Computed values

Task: estimate the PBE+D3(BJ) result for CdI2-type PtSe2.
Answer: mean density of states in a window of roughly ±0.2 eV centred on EF 0.237 states/eV per atom